First-principles data

Calculations on the (110) surface plane of Ba3Ca (P4/mmm) (t_film = 6.8 Å) with hybrid DFT (HSE06) yield an electronic DOS in a window of about ±0.2 eV centered on the Fermi energy of 1.167 states/eV per atom.
With DFT (PBEsol), we obtain for a neutral O interstitial (O_i) in WSi4C5 (R3m) (40 atoms per supercell) an electronic DOS in a window of about ±0.4 eV centered on the Fermi energy of 0.158 states/eV per atom.